We ran PBEsol on HSE06 geometries on Ca on Zr's site next to N on O's site in monoclinic ZrO2 (P21/c) (charge +2, spin 1/2, on the O site with 3 Zr at a mean 2.09 Å, about C1 symmetry, nucleus: Zr with 7 O at 2.03 to 2.27 Å and 1 N at 2.58 Å, 2.58 Å from the atom with the most spin) (remark: the isotropic part is numerically unsure by about 3 MHz; the isotropic part lacks core polarization) and found that its isotropic ⁹¹Zr HFCC is -15.1 MHz.
We ran HSE06 on r2SCAN geometries on an O atom (neighbours Ga at 1.84 Å (which has 4 O), Ga at 1.89 Å (4 O), Zn at 2.01 Å (4 O); H at 2.19 Å; 2.19 Å from the defect) at interstitial H (charge -1; as H on metal; nearest metals In at 1.7 Å, Ga at 1.8 Å, Ga at 2.5 Å, Zn at 3.1 Å and Ga at 3.4 Å) in amorphous In-Ga-Zn-O (In:Ga:Zn = 1:2:1) (remark: such values missed their lab check; a learned potential made the glass; usually not the lowest form at this charge; includes a lasting rearrangement of the glass) and found that its electric quadrupole coupling constant C_Q of the O-17 nucleus is -4.96 MHz and its quadrupolar asymmetry is 0.61.
We ran binary-encounter-Bethe (BEB) theory on Hartree-Fock orbitals with an ωB97M-V threshold on gaseous MnMe(CO)4 (name: tetracarbonyl(methyl)manganese) (remark: not checked against measurements) and found that its Maxwellian-averaged ionization rate coefficient at an electron temperature of 2 eV is 3.2e-16 m³/s.
We ran LAK on r2SCAN geometries on MgZnO$_{2}$ (Pmc21) with 6.25% of the Zn sites occupied by Ce (1.3×10²¹ cm⁻³) (ordered alloy, periodic array of neutral dopants, at the undoped r2SCAN lattice, no spin-orbit coupling) (remark: not checked against measurements) and found that its cerium character of the conduction band edge is 4.7 % and its conduction band edge spin splitting (minority minus majority) is 0.021 eV.
We ran r2SCAN on cubic SrTiO$_{3}$ (Pm-3m) with W at 12.5% of the Ti positions and a dopant density of 2.1 × 10²¹ /cm³ (periodic array of neutral dopants, at the undoped r2SCAN lattice, no spin-orbit coupling) (remark: not checked against measurements) and found that its number of delocalised electrons contributed per dopant is 2.
When an O atom (bonded to 4 In; 3.03 Å from the defect) at interstitial H (charge -1; as a hydroxyl; nearest metals Ga at 2.4 Å, In at 2.5 Å, In at 2.6 Å, In at 2.6 Å and In at 2.9 Å) in amorphous oxide of In and Ga in the atomic ratio 2:1 is calculated with r2SCAN (remark: not checked against measurements; a learned potential made the glass; it may ionize in a larger cell; metals trap two of the electrons, and in HSE06 such forms are almost never as stable as charge +1; without the cell's charged background, about 0.2 eV higher per unit of positive charge; with the core hole its sign may differ), the initial-state chemical shift of the O 1s binding energy from its mean in the defect-free film is -0.02 eV and the O 1s binding energy shift without final-state effects, relative to the same atom in the absence of the defect is -0.02 eV.
When the reaction O-Zr(NEtMe)3* + NH2 → O-Zr(NEtMe)2(NMeCHMe)* + NH3 (hydrogen abstraction by a radical; following O-H* + Zr(NEtMe)4 → O-Zr(NEtMe)3* + HNEtMe; the grafted Zr is bonded to one O and one OH of the surface) on α-cristobalite SiO$_{2}$(101) with a single-silanol surface concentration of 4.9 × 10¹⁴ cm⁻² (1.63 nm² cell) is calculated with r2SCAN+rVV10, the ZPE contribution to ΔE$_{rxn}$ (separated products relative to separated reactants) is 0.04 eV.
We ran PBE0-D3(BJ)/SMD//B3LYP-D4 on the aqueous cleavage of the Hf-O bond of Hf(OH)3-OHf(OH)3 (a cluster model of HfO2) by HF2⁻ (3 further explicit waters, etchant at 1 mol/L, a path on which the metal first binds the new group) (remark: this method missed its lab check; the change with temperature is unreliable; the metal has fewer neighbors than in many solids, so may react far more easily than its film; the metal may hold too few waters; ωB97M-V's barriers on metals are below measured ones; forms with a further bridge, which can be much lower, were left out) and found that its common logarithm of the transition-state theory (TST) rate per bond per second in 1 molar etchant at 80 °C is 4.7.
We ran rev-vdW-DF2//r2SCAN+rVV10 on the removal of one surface atom as IrF3(g) on (2×2)-O/Ir(111) (¼ ML, fcc hollow) after adsorption of 11.8 F per nm² (1.02 nm² cell) (remark: not checked against measurements; a rebuilt layer, which a real surface needn't reach; an upper bound; r2SCAN+rVV10's magnetism here may be an artefact) and found that its energy required for removal at the least strongly held site found, any ligands being taken from the surface is 3.71 eV.
When the reaction Si2Cl6* → SiCl2SiCl3* + Cl* on Co/Si-terminated CoSi(100) precovered with 6.8 Cl per nm² (1.17 nm² cell) is calculated with rev-vdW-DF2 (remark: this method missed its lab check on clean surfaces' barriers), the barrier height from the adsorbed reactant to the transition state is 2.26 eV and the apparent activation barrier, referenced to the gas-phase reactant is 1.79 eV.
When a pair made of a substitutional Al impurity at the Si site and a substitutional Be impurity at the Si site in 4H-SiC (4H polytype, charge -1, spin 1, on the hexagonal site of Si and the hexagonal site of Si, about C1 symmetry, nucleus: C with 3 Si at 1.85 to 1.87 Å and 1 Al at 2.01 Å, 5.46 Å from the atom with the most spin) is calculated with PBEsol on HSE06 geometries (remark: the ground state is unsure), the carbon-13 contact hyperfine coupling is 5.05 MHz, the dipolar part of the ¹³C hyperfine interaction, (A∥ − A$_{iso}$)/2 is 5.22 MHz and the spin-up minus spin-down electron count in the atom's Voronoi cell is 0.109 electrons.
We ran r2SCAN on a substitutional Co impurity at the Hf site in HfSiO$_{4}$ (I4$_{1}$/amd) (in its lowest form at each charge) (remark: the supercell may bias an open shell's anisotropy; not checked against measurements) and found that its dΔE_f/dε for (001) in-plane biaxial strain (positive in tension), q = -1, ε$_{F}$ = 0 at the VBM is 137 meV/%, its rate of change of the formation energy with uniaxial-stress tensile strain along [100], q = -1, Fermi energy at the valence band edge, lowest value over orientations is 44 meV/% and its max ∂E$_{form}$/∂ε for [100] uniaxial stress, tension positive, maximum taken over orientations, charge state q = -1, ε$_{F}$ = VBM is 86 meV/%.
We ran ωB97M-V//ωB97X-D3(BJ) on the gas-phase protolysis MoCl3F3 + HCl → MoCl4F2 + HF (remark: this method missed its lab check on activation energies) and found that its ΔH‡(298 K) relative to separated reactants on the singlet surface is 74.8 kJ/mol.
When cleavage on the (111) plane of IrAl (Pm$\bar{3}$m) (cut between atomic planes 0.86 Å apart, with Al outermost on one side and Ir on the other) is calculated with PBEsol on rescaled r2SCAN geometries (remark: not checked against measurements; may be of another magnetic state), the Griffith work of fracture after relaxation in a 1×1 in-plane cell (both fracture surfaces together) is 5.18 J/m2, the rigid decohesion energy (sum over both surfaces, no relaxation) is 5.75 J/m2 and the maximum traction under rigid separation (estimated at the r2SCAN peak-traction opening) is 34.0 GPa.
We ran PBEsol at r2SCAN's lattice on a pair made of substitutional Ge and interstitial H in cubic diamond (C) (charge +1, C1 symmetry, local vibrational mode: the 2nd highest of 2) and found that its harmonic frequency calculated in the 96-atom host supercell with one k-point is 1835 cm-1.
We ran harmonic transition-state theory on rev-vdW-DF2 on SiClF$_{2}$(ads) → SiClF(ads) + F(ads) on tetragonal MoSi$_{2}$(110) (Mo/Si termination) (remark: this method missed its lab check on barriers) and found that its log10(k$_{rev}$/s⁻¹) at 300 °C, per site at unit coverages is 11.0.
We ran rev-vdW-DF2 on the elementary step chd* → cyclo[CH$_{2}$CHCHCHCHCH]* + H* on Rh(111) with coadsorbed CH$_{2}$CHCH$_{2}$ at 3.0 per nm² (1.01 nm² cell, chd: 1,3-cyclohexadiene) (remark: this method missed its lab check on clean surfaces' barriers; the layer rearranges into a higher form than its reference, and a lower one may exist; the barrier may be too high, as the path starts above the reactants' lowest state) and found that its barrier height from the adsorbed reactant to the transition state is 0.33 eV.
We ran ωB97M-V/SMD//B3LYP-D4 on Si nitride Si-N scission by H$_{3}$PO$_{4}$ (Si(OH)$_{3}$-NHSiH$_{3}$ cluster, aqueous phase) (4 further explicit waters, etchant at 1 mol/L, associative path) (remark: this method missed its lab check; ωB97M-V's Si-N barriers are far below those from measured etch rates) and found that its gas-phase electronic component of the free-energy barrier at 25 °C is -49.9 kJ/mol, its continuum solvation component of the Gibbs free energy barrier at 25 °C is 17.0 kJ/mol, its zero-point component ΔE$_{ZPE}$ of the Gibbs activation energy at 25 °C is 14.1 kJ/mol, its thermal contribution to the activation enthalpy (excluding zero-point energy) at 25 °C is -1.9 kJ/mol and its entropy term (-TΔS) of the free energy barrier at 25 °C is 59.2 kJ/mol.
When the reaction GaI* + Cl* + HI(g) → GaI2* + HCl(g) at a top Ga atom (originally bonded to 3 N and 2 Cl) on 3/4-ML Cl-covered GaN(0001) (ML = one Cl per top Ga) (1.05 nm² cell) is calculated with RPBE//r2SCAN+rVV10 (remark: not checked against measurements; a state may be metastable; the polar slab has an unscreened field), the reaction energy of the ligand uptake step is 2.14 eV.
When interstitial oxygen close to the interface of a-HfO$_{2}$ on 1L MoS$_{2}$ (0.1 Å into the monolayer MoS2 from interface 2, bonded to 3 Hf at charge +2, bonded to 3 Hf at charge -2) is calculated with HSE06+D3(BJ) (remark: one site in one model; the defect moves or rebonds away from this site), the net magnetic moment (spin only) in charge state +1 is 1 μB, the minimum bond length at the O atom (O–Hf bond), charge state +1 is 2.080 Å, the IAO partial charge on O (charge state +1) is -0.77 e and the largest local magnetic moment by Hirshfeld analysis, on O, charge state +1 is 0.56 μB.
We ran B2GP-PLYP-D3(BJ)//ωB97X-D3(BJ) on the gas-phase dissociative ionization e⁻ + Cu(nacnac)(SMe2) → Cu(SMe2)⁺ + nacnac + 2 e⁻ (nacnac: N,N'-dimethyl-2,4-pentanediiminato) (remark: not checked against measurements; spin-contaminated) and found that its thermodynamic threshold energy at 0 K is 9.94 eV.
We ran G0W0@ωB97X-D3(BJ)//ωB97X-D3(BJ) on gaseous Ru(OMe)2 (name: dimethoxoruthenium) (remark: not checked against measurements) and found that its binding energy of occupied level 1, counted from the highest, with levels of like energy grouped is 8.4 eV, its binding energy of occupied level 2, counted from the highest, with levels of like energy grouped is 8.7 eV, its binding energy of occupied level 3, counted from the highest, with levels of like energy grouped is 8.8 eV, its binding energy of occupied level 4, counted from the highest, with levels of like energy grouped is 8.9 eV, its binding energy of occupied level 5, counted from the highest, with levels of like energy grouped is 9.6 eV and its binding energy of occupied level 6, counted from the highest, with levels of like energy grouped is 10.2 eV.
We ran rev-vdW-DF2 on the reaction Ni(CH2CHCH2)(Cp)* → Ni(CH2CHCH)(Cp)* + H* on Ni/Si-terminated NiSi(111) precovered with 7.8 Ni per nm² (1.16 nm² cell) (remark: this method missed its lab check on clean surfaces' barriers; the barrier may be far too high, as the path may not begin at the reactant's lowest pose; the clean surface was searched harder than the layer; it binds differently on the clean surface) and found that its transition-state destabilization relative to the clean surface, both energies referenced to the gas (positive = less stable) is -2.05 eV.
We ran PBEsol on interfacial Mn in the Ir(111)/N-TiN(111) coincidence interface (N-terminated TiN) (one solute atom per 1.02 nm², matched at 16:13 surface cells, rotated by 13.9°, TiN strained by 0.8% and 0.8%) (remark: the same calculation in r2SCAN missed its lab check; an idealized interface, with no sites tried inside the TiN) and found that its change in Griffith work of interfacial separation per solute atom (Rice-Wang, negative if embrittling), solute on the TiN fracture surface is 0.65 eV.
When a Ga atom (bonded to 4 O at 1.82 to 1.87 Å) (the lower in coupling of 2 such) in amorphous In-Ga-Zn oxide (In:Ga:Zn = 1:4:1) (defect-free, quenched sample 8) is calculated with LAK on r2SCAN geometries (remark: such values missed their lab check; a learned potential made the glass), the ⁷¹Ga quadrupole coupling C_Q (eQV_zz/h) is -4.8 MHz.
We ran ωB97M-V//ωB97X-D3(BJ) on the gas-phase ligand-exchange reaction WH$_{2}$F$_{4}$ + AlH$_{3}$ → WH$_{3}$F$_{3}$ + AlH$_{2}$F and found that its κ$_{Eckart}$ (highest TS, 100 °C) is 1, its κ$_{Eckart}$ (highest TS, 200 °C) is 1, its κ$_{Eckart}$ (highest TS, 300 °C) is 1 and its κ$_{Eckart}$ (highest TS, 400 °C) is 1.
When an O atom (bonded to 2 In and 1 Zn at 1.92 to 2.25 Å) in amorphous In-Zn oxide (In:Zn = 1:1) (defect-free, quenched sample 7) is calculated with r2SCAN with semicore states (remark: such values missed their lab check; a learned potential made the glass; the sign means little, as η is near 1), the electric quadrupole coupling constant C_Q of the O-17 nucleus is -4.35 MHz.
We ran ωB97X-D3(BJ) on the gas-phase CrO$_{2}$Cl$_{2}$ + AlI$_{3}$ ligand-exchange product complex before dissociation into CrO$_{2}$ClI and AlClI$_{2}$ (singlet) and found that its ΔS(298 K, 1 bar) relative to separated reactants is -162.9 J/(mol K), its O···Al separation in the additional bonding contact between the reactants is 1.91 Å, its Mayer bond order of the extra oxygen–aluminum bond connecting the two reactant fragments is 0.54 and its net Hirshfeld charge on the first reactant moiety is -0.10 e.
We ran HSE06 on La on Zr's site next to Ti on Hf's site in HfZrO4 (Pc) (polar orthorhombic phase, Hf and Zr in alternate (001) planes, charge 0, spin 1/2, about C1 symmetry, nucleus: Ti with 7 O at 1.82 to 2.59 Å, part of the defect, 2.59 Å from the atom with the most spin) (remark: transition-metal guests' couplings missed their lab check; a lower, rearranged state exists) and found that its ⁴⁷Ti principal hyperfine coupling constant (smallest in magnitude) is 1.87 MHz, its intermediate-magnitude principal value of the ⁴⁷Ti hyperfine tensor is 1.89 MHz, its principal titanium-47 hyperfine parameter of greatest magnitude is 2.73 MHz and its core-polarization (CP) term of the ⁴⁷Ti contact hyperfine interaction is -1.33 MHz.
When a free-standing 0.22 nm thick (0001) film of TaSi2 (P6222) (1 atomic layer, 300 K, current along [10-10]) is calculated with PBEsol on rescaled r2SCAN geometries (remark: not checked against measurements; the relaxation wasn't fully converged), the ballistic conductance per width G/W at -0.2 eV relative to the Fermi level is 5.54 G₀/nm, the ballistic conductance per width G/W at -0.1 eV relative to the Fermi level is 6.57 G₀/nm, the ballistic conductance per width G/W at +0.1 eV relative to the Fermi level is 5.75 G₀/nm and the ballistic conductance per width G/W at +0.2 eV relative to the Fermi level is 4.79 G₀/nm.
When a shorted metal-ferroelectric-metal structure of Pca2_1 HfO$_{2}$(001) with Ti-terminated TiN(111) as top and bottom electrodes (8 cation planes thick, rock-salt TiN strained to fit the film, abrupt single-domain model, polarization counted from cubic fluorite, with 1/2 O removed and 1/2 N added for each outermost cation at its top interface, polarized toward the top interface) is calculated with RPBE on r2SCAN+rVV10 geometries (remark: not checked against measurements; a band edge is near the Fermi level in r2SCAN+rVV10, so carriers may spill into the film), the out-of-plane electric field E$_{film}$ (negative if opposed to the polarization P) is -4.0 MV/cm.
We ran rev-vdW-DF2 on SiH$_{2}$N(CH$_{3}$)$_{2}$ on Si-precovered (8.8 nm⁻²), Si-terminated C54-TiSi$_{2}$(111) (1.36 nm² cell) and found that its Bader net charge Q$_{ads}$ is 0.31 e, its change in work function due to adsorption is -0.49 eV and its highest adsorbate normal-mode frequency (harmonic approximation) is 3011 cm-1.